Calculated properties

- gas-phase silylation W((CH3)3CN)2(N(CH3)2)2 + Si2H6 → W((CH3)3CN)2(N(CH3)2)(SiH3) + SiH3N(CH3)2: PW6B95-D3(BJ)//ωB97X-D3(BJ) (remark: not checked against measurements) Δ‡H at 298 K (singlet PES, referenced to separated reactants) 58.2 kJ mol⁻¹
- bare (111)-oriented Ir, band of the antisymmetric C-H stretch of CH3 bonded to C (4 modes per cell) at the reacting site before the step ZnEt* → Zn* + Et* (earlier: ZnEt2 dissociates at its bond to Et), cell area 1.0 nm²: DFT (PBEsol) average bond length for the stretching mode 1.108 Å
- clean (001) face of TiSi2 in the C54 structure, Cl atom (in Cl2Sn; bonded to Sn, and to Ti of the surface; one of 2 alike) of reacted SnCl4 (split into Cl2Sn (on Si and Ti) and 2 × Cl (on Ti)), adsorbed at a surface density of 0.64 × 10¹⁴ per cm²: RPBE ΔSCF on r²SCAN+rVV10 geometries (remark: its lab check passed, but had no case like this; the thin slab distorts; the surface is metastable, as it has a lower form; other products may be lower) EB(Cl 2p3/2) (EF = 0, calibrated to one experimental line) 198.46 eV
- gaseous HfCpH3, name: (cyclopentadienyl)trihydridohafnium: G0W0@ωB97X-D3(BJ)//ωB97X-D3(BJ) (remark: not checked against measurements) EB of occupied level 7 (numbered from the HOMO, degenerate levels grouped) 18.2 eV, EB of occupied level 8 (numbered from the HOMO, degenerate levels grouped) 18.7 eV, EB of occupied level 9 (numbered from the HOMO, degenerate levels grouped) 23.2 eV, EB of occupied level 10 (numbered from the HOMO, degenerate levels grouped) 27.7 eV
- S substituting for Al at the coincidence interface of Al3Sc(111) with N-terminated TiN(111), one solute atom per 0.87 nm², matched at 1:4 surface cells, rotated by 0°, TiN strained by -3.4% and -3.4%: DFT (r2SCAN) (remark: not checked against measurements; an idealized interface, with no sites tried inside the TiN; the conductor would break within itself first) impurity segregation energy to the cleaved TiN face from substitutional solution in bulk Al3Sc (negative favours segregation) 0.41 eV
- In-Ga-O in the amorphous phase (In:Ga at. ratio 1:5), Ga atom (neighbours O at 1.84, 1.89, 1.91 and 2.02 Å; nearest metal Ga at 3.15 Å; 5.85 Å from the defect) at an O vacancy holding one H (charge 0; as H on metal; the missing O was bonded to 1 In and 2 Ga; nearest metals Ga at 1.9 Å, In at 2.2 Å, Ga at 2.3 Å, Ga at 3.1 Å and Ga at 3.5 Å): LAK on r²SCAN geometries (remark: a learned potential made the glass; this form is never the stable one in HSE06) integrated s spin density within the atom's PAW sphere 0.005 electrons, p contribution to the atom's net spin in its projector augmented-wave (PAW) sphere 0.005 electrons, spin-up minus spin-down d occupation in the atom's PAW sphere 0.001 electrons
- Ga-Zn-O in the amorphous phase (Ga:Zn at. ratio 5:1), H atom (neighbours Zn at 1.61 Å (which has 3 O), Ga at 1.75 Å (4 O); nearest O at 2.35 and 2.41 Å) at interstitial H (charge -1; as H on metal; nearest metals Zn at 1.6 Å, Ga at 1.7 Å, Ga at 3.0 Å, Ga at 3.1 Å and Ga at 3.6 Å): HSE06 on r²SCAN geometries (remark: such values missed their lab check, which had only other elements; a learned potential made the glass; usually not the lowest form at this charge) ²H C_Q 0.067 MHz, asymmetry parameter of the nuclear quadrupole interaction 0.44
- hydrogen-free a-SiOC containing 9 at.% carbon (Si42C10O64 cell), reaction Si-C + H2S → Si-SH + H-C of one molecule with one Si-C bond, attack at Si with 2 O and 2 C nearest neighbors, breaking a typical 1.88 Å bond to C, which has 4 Si neighbors and bond angles of 87°, 109° and 139° with that bond: PBE0-D3(BJ) on r²SCAN+rVV10 geometries (remark: not checked against measurements; the glass is a bond-switching model) energy of the pre-reaction complex relative to the gas-phase molecule and the bare glass -0.50 eV
- aqueous SiH2(GeH3)-GeH3 + F⁻ reaction (Si–Ge cleavage, SiGe cluster model), 1 M etchant, 2 more waters treated explicitly, associative channel: ωB97M-V/SMD//B3LYP-D4 (remark: this method missed its lab check) reactant complex (RC) electronic energy relative to infinitely separated reactants -18.2 kJ mol⁻¹, electronic energy of transition state 1 (silicon–fluorine bond formation) referenced to the infinitely separated reactants 1.6 kJ mol⁻¹, first-intermediate (adduct) electronic energy relative to the free reactants -20.6 kJ mol⁻¹, Eel(INT2, bond cleaved, new group on the center) − Eel(separated reactants) -1.8 kJ mol⁻¹, ΔE_elec of I3 relative to the reactant asymptote, bond broken and new group on the central atom -0.8 kJ mol⁻¹, electronic energy of the fourth transition state (hydrogen transfer) relative to the isolated reactants 22.0 kJ mol⁻¹
- initially bare Si(100), with buckled dimers (p(2×2)), after adsorbing 10.2 N per nm², reaction 1/2 N2(g) → N(surface), 1.18 nm² cell: RPBE//r²SCAN+rVV10 (remark: r2SCAN+rVV10 missed its lab check on metals; a rebuilt layer, which a real surface needn't reach) integral reaction energy at this coverage, averaged from zero coverage -0.97 eV, coverage-averaged reaction energy, 6.8 nm⁻² → this coverage -1.24 eV
- 1T-SnS2-monolayer-supported Ta2 cluster, best structure found, including reacted configurations: HSE06+D3(BJ)//r²SCAN+rVV10 (remark: the same calculation in r2SCAN+rVV10 missed its lab check; it reacts with the surface, and a lower structure may well be missing; the program warned about an electronic state) per-atom dissociation energy of the supported cluster into isolated adatoms 0.83 eV
- La2Si2O7 in the amorphous state, reaction Si-O + H2 → Si-H + H-O of one molecule with one Si-O bond, at one typical 1.63 Å bond of the attacked SiO4 unit, leaving O shared by 1 Si and 2 La, its other bonds at 103° and 134° to this one: r²SCAN+rVV10 (remark: a learned potential made the glass; other bonds change too) ZPE correction to the energy of the reactant complex (relative to the isolated molecule and pristine glass) 0.18 eV, ZPVE contribution to the reaction energy ΔEr (w.r.t. the gas-phase reactant and guest-free glass) 0.26 eV